compound	case	functional	remark	result
bare, unpassivated amorphous Al2O3	surface O atom (bonded to 2 Al; 0.9 Å below the surface's top heavy atom)	r2SCAN+rVV10	one small patch, and a learned potential made the glass	minimum bond distance r_min(O–Al) 1.68 Å; largest bond length d(O–Al) 1.69 Å
H/AlN(000-1)	reaction In(CH3)3(g) + H* → In(CH3)2* + CH4(g) (exchange with a surface group; the molecule's C atom bonds to the surface group's H atom, and the rest of the molecule stays on the surface) at a surface N atom, three out of four top-layer atoms carry H, 1.00 nm² simulation cell	RPBE//r2SCAN+rVV10	not checked against measurements	activation energy from the adsorbed state 1.25 eV; transition state energy with respect to the isolated reactants 0.81 eV; reverse barrier from the adsorbed products 1.26 eV